formula  case  functional  result
Si on a Ru site at the Σ9 (221)[1-10] symmetric tilt grain boundary of CsCl-structured RuAl  most stable site, one solute atom per 0.80 nm²  DFT-r2SCAN  shortest Si–Ru interatomic distance involving the solute 2.36 Å; shortest Si–Al interatomic distance involving the solute 2.45 Å; Bader charge of the Si solute -0.26 e; Voronoi volume VV of solute Si 14.4 Å³
Si at the symmetric [1-100] tilt grain boundary with (11-21) boundary plane in hcp Ru  most stable site, one solute atom per 0.84 nm²  DFT-r2SCAN  shortest Si–Ru interatomic distance involving the solute 2.46 Å; Bader charge of the Si solute 0.47 e; Voronoi volume VV of solute Si 13.4 Å³